Computed values

1. Al2CS (I-42d, no. 122): an NMR calculation (GIPAW in r2SCAN-L, calibrated on measured shifts) average ¹³C NMR chemical shift 59.5 ppm